| Compound | Symmetry | System | Theory | Result |
|---|---|---|---|---|
| zinc oxide (ZnO) | F-43m | biaxial ε∥ = +1%, (111) plane | PBE | frequency of the lowest Γ-point optical mode (negative values denote imaginary frequencies) 352.0 cm-1 |
| MAX-phase Ta2GaC | - | - | revTPSS | formation energy from the elements -0.63 eV/atom |